Compound & Symmetry & Case & Method & Remark & Result \\
\hline
m-HfO$_{2}$ & - & Y$_\text{Hf}$–S$_\text{O}$, charge +3, at a 3-fold site of O, C1 symmetry, atom: the defect's S, with 3 O, 3 Hf and 1 Y as neighbours & RPBE at r²SCAN's lattice & the structure may be metastable in r2SCAN; may depend on the cell's size and k-points & Einstein wavenumber ν̃_E in the stiffest direction with the remaining atoms held fixed 469 cm⁻¹ \\
cubic diamond (C) & - & H$_\text{i}$–V$_\text{C}$, charge -2, Cs symmetry, atom: the defect's H, with 1 C as neighbours & r2SCAN meta-GGA & may depend on the cell's size and k-points & Einstein wavenumber ν̃_E in the stiffest direction with the remaining atoms held fixed 2681 cm⁻¹; ν̃_E (intermediate-stiffness axis, all other atoms fixed) 1366 cm⁻¹; lowest vibrational wavenumber from the single-atom partial Hessian (all other atoms frozen) 1002 cm⁻¹ \\
wurtzite AlN & P63mc & Y on Al's site next to interstitial N, charge +3, C1 symmetry, atom: the defect's N, with 2 N, 1 Al and 1 Y as neighbours & r2SCAN meta-GGA & the structure may be metastable in r2SCAN & Einstein wavenumber ν̃_E in the stiffest direction with the remaining atoms held fixed 1174 cm⁻¹; ν̃_E (intermediate-stiffness axis, all other atoms fixed) 781 cm⁻¹; lowest vibrational wavenumber from the single-atom partial Hessian (all other atoms frozen) 554 cm⁻¹ \\
diamond-cubic Ge & Fd-3m & Bi on Ge's site next to Si on Ge's site, at the measured lattice, charge +1, C3v symmetry, atom: the defect's Si, with 3 Ge and 1 Bi as neighbours & r2SCAN meta-GGA & - & Einstein wavenumber ν̃_E in the stiffest direction with the remaining atoms held fixed 357 cm⁻¹; ν̃_E (intermediate-stiffness axis, all other atoms fixed) 357 cm⁻¹; lowest vibrational wavenumber from the single-atom partial Hessian (all other atoms frozen) 324 cm⁻¹ \\
θ-Al$_{2}$O$_{3}$ & - & Si$_\text{Al}$ center, charge +1, Cs symmetry, atom: the defect's Si, with 4 O as neighbours & HSE06 at r²SCAN's lattice & - & Einstein wavenumber ν̃_E in the stiffest direction with the remaining atoms held fixed 688 cm⁻¹ \\
h-BN & - & C$_\text{B}$–Al$_\text{B}$, at the measured lattice, charge 0, C1 symmetry, atom: the defect's C, with 3 N as neighbours & RPBE & - & Einstein wavenumber ν̃_E in the stiffest direction with the remaining atoms held fixed 1181 cm⁻¹ \\
hexagonal La2O3 & P-3m1 & N on O's site next to Si on La's site, charge +3, at a 4-fold site of O, C1 symmetry, atom: the defect's Si, with 3 O and 1 N as neighbours & r2SCAN meta-GGA & - & Einstein wavenumber ν̃_E in the stiffest direction with the remaining atoms held fixed 690 cm⁻¹; ν̃_E (intermediate-stiffness axis, all other atoms fixed) 604 cm⁻¹; lowest vibrational wavenumber from the single-atom partial Hessian (all other atoms frozen) 567 cm⁻¹ \\